DFT results

We ran r2SCAN+rVV10 on MoInO₄F (space group C2/m) (+3% uniaxial deformation along [001]) (remark: doubtful: it relaxed to a cell whose proportions differ from the given one's by over 8%) and found that its energy difference ΔE with respect to the unstrained lattice is 0.319 meV/atom and its uniaxial stress σ (positive in tension) is 0.217 GPa.
When LaGeN₂F (space group Cmcm) (-2.4% uniaxial deformation along [100]) is calculated with r2SCAN, the energy difference ΔE with respect to the unstrained lattice is 3.511 meV/atom and the uniaxial stress σ (positive in tension) is -2.968 GPa.
We ran GFN1-xTB (tight binding) on SnSiGe₂ (space group P3m1) (+1.5% uniaxial deformation along [11̄00]) and found that its energy difference ΔE with respect to the unstrained lattice is 1.197 meV/atom and its uniaxial stress σ (positive in tension) is 1.080 GPa.
When Ga₂AlAg₃O₆ (space group C2/m) (-1% uniaxial deformation along [001]) is calculated with r2SCAN, the energy difference ΔE with respect to the unstrained lattice is 0.562 meV/atom and the uniaxial stress σ (positive in tension) is -1.511 GPa.
We ran MACE-MPA-0+D3(BJ) (machine-learned potential) on ThLiNSe (space group R3̄m) (applied [112̄0]–[11̄00] shear of +4.5%) and found that its energy difference ΔE with respect to the unstrained lattice is 5.286 meV/atom and its τ_shear is 2.000 GPa.
When weberite-type TaLa₃O₇ (-0.5% uniaxial deformation along [100]) is calculated with PET-OMat-S (machine-learned potential), the energy difference ΔE with respect to the unstrained lattice is 0.196 meV/atom and the uniaxial stress σ (positive in tension) is -0.831 GPa.
We ran PBEsol on Zn₅SSe₄ (space group R3m) (under biaxial strain of +2.4% in the (112̄0) plane, other dimensions fixed) and found that its energy difference ΔE with respect to the unstrained lattice is 11.73 meV/atom and its direction-averaged in-plane stress σip (positive for tension) is 3.427 GPa.
We ran Stillinger-Weber (force field) on 8H-zinc sulfide (-1.2% (101̄0) biaxial strain) and found that its energy difference ΔE with respect to the unstrained lattice is 1.894 meV/atom and its direction-averaged in-plane stress σip (positive for tension) is -1.366 GPa.
When AlIn₄P₄Sb (space group Imm2) (+0.75% uniaxial deformation along [010]) is calculated with LDA, the energy difference ΔE with respect to the unstrained lattice is 0.397 meV/atom and the uniaxial stress σ (positive in tension) is 0.666 GPa.
We ran TM on AlBN₂ (space group P4̄m2) (under biaxial strain of +1.5% in the (110) plane, other dimensions fixed) and found that its energy difference ΔE with respect to the unstrained lattice is 6.672 meV/atom and its direction-averaged in-plane stress σip (positive for tension) is 9.032 GPa.
We ran MACE-MPA-0 (machine-learned potential) on Ga₂In₃P₂Sb₃ (space group C2) (+0.8% (010) biaxial strain) and found that its energy difference ΔE with respect to the unstrained lattice is 0.707 meV/atom and its direction-averaged in-plane stress σip (positive for tension) is 0.482 GPa.
We ran r2SCAN on Zn3Cd2In2S8 (space group F222) (-1.2% biaxial strain in the (001) plane) and found that its energy difference ΔE with respect to the unstrained lattice is 1.461 meV/atom and its direction-averaged in-plane stress σip (positive for tension) is -0.855 GPa.